First-principles data

Formula; Space group; Functional; Average volume per atom [Å³ per atom]
orthorhombic MgSiB4; Pmmm, #47; DFT-r2SCAN; 9